Simulation summary

With HSE06 on r2SCAN geometries, we obtain for an O atom (bonded to 1 In, 1 Ga and 1 Zn; to 2 In, 1 Ga and 1 Zn without the defect; 3.17 Å from the defect) at an O vacancy (charge +2; the missing O was bonded to 2 In and 1 Zn; nearest metals Zn at 2.0 Å, In at 2.4 Å, In at 2.6 Å, In at 3.1 Å and Zn at 3.1 Å) in amorphous multicomponent oxide with In, Ga and Zn cations in a mole ratio of 4:2:3 (remark: such values missed their lab check; a learned potential made the glass) a NQCC C_Q for ¹⁷O of 1.49 MHz.

With LAK on r2SCAN geometries, we obtain for an O atom (neighbours In at 2.06 Å (which has 5 O), In at 2.11 Å (5 O), In at 2.12 Å (5 O); 2.57 Å from the defect) at an O vacancy holding one H (charge +1; as H on metal; the missing O was bonded to 2 In and 2 Ga; nearest metals Ga at 1.8 Å, Ga at 2.0 Å, In at 2.3 Å, In at 2.4 Å and Ga at 3.4 Å) in amorphous In-Ga-Zn oxide (In:Ga:Zn = 4:1:1) (remark: such values missed their lab check; a learned potential made the glass) a NQCC C_Q for ¹⁷O of 4.32 MHz and a η (EFG) of 0.31.

With DFT-r2SCAN, we obtain for an O atom (bonded to 2 In and 2 Zn; 3.26 Å from the defect) at an O vacancy holding two H (charge 0; as two H on metals; the missing O was bonded to 2 In and 1 Ga; nearest metals Ga at 1.8 Å, In at 2.1 Å, Zn at 3.0 Å, In at 3.2 Å and Zn at 3.4 Å) in amorphous multicomponent oxide with In, Ga and Zn cations in a mole ratio of 5:1:6 (remark: such values missed their lab check; a learned potential made the glass; includes a lasting rearrangement of the glass) a NQCC C_Q for ¹⁷O of 4.83 MHz and a η (EFG) of 0.36.

Calculations on an O atom (of a hydroxyl; neighbours Ga at 1.81 Å (which has 4 O), Zn at 1.96 Å (4 O); H at 1.034 Å; 1.03 Å from the defect) at interstitial H (charge +1; as a hydroxyl; nearest metals Ga at 2.2 Å, Zn at 2.3 Å, Zn at 2.4 Å, In at 3.1 Å and Ga at 3.1 Å) in low-density amorphous InGaZnO4 (4.75 g/cm³) with DFT-r2SCAN (remark: such values missed their lab check; a learned potential made the glass; includes a lasting rearrangement of the glass) yield a NQCC C_Q for ¹⁷O of 5.07 MHz and a η (EFG) of 0.24.

Calculations on an O atom (bonded to 3 Zn at 1.93 to 1.97 Å) in amorphous In-Zn oxide (In:Zn = 1:1) (defect-free, quenched sample 1) with LAK on r2SCAN geometries (remark: such values missed their lab check; a learned potential made the glass) yield a NQCC C_Q for ¹⁷O of 4.32 MHz.

With HSE06 on r2SCAN geometries, we obtain for an O atom (bonded to 4 In; 3.32 Å from the defect) at an O vacancy holding one H (charge +1; as H on metal; the missing O was bonded to 4 In; nearest metals In at 2.0 Å, In at 2.1 Å, In at 2.4 Å, In at 2.4 Å and In at 3.7 Å) in In2O3 (amorphous) (remark: such values missed their lab check; a learned potential made the glass) a NQCC C_Q for ¹⁷O of -1.26 MHz.

Calculations on an O atom (bonded to 4 In at 2.08 to 2.48 Å) in amorphous multicomponent oxide with In, Ga and Zn cations in a mole ratio of 10:1:1 (defect-free, quenched sample 3) with LAK on r2SCAN geometries (remark: such values missed their lab check; a learned potential made the glass) yield a NQCC C_Q for ¹⁷O of -2.93 MHz.

With LAK on r2SCAN geometries, we obtain for an O atom (neighbours Zn at 1.89 Å (which has 3 O), In at 2.18 Å (5 O), In at 2.27 Å (5 O), In at 2.27 Å (5 O); 2.61 Å from the defect) at an O vacancy (charge +2; the missing O was bonded to 2 In and 2 Zn; nearest metals Zn at 2.3 Å, In at 2.6 Å, Zn at 2.8 Å, In at 2.8 Å and Ga at 3.1 Å) in amorphous multicomponent oxide with In, Ga and Zn cations in a mole ratio of 5:1:3 (remark: such values missed their lab check; a learned potential made the glass; includes a lasting rearrangement of the glass) a NQCC C_Q for ¹⁷O of -2.05 MHz and a η (EFG) of 0.74.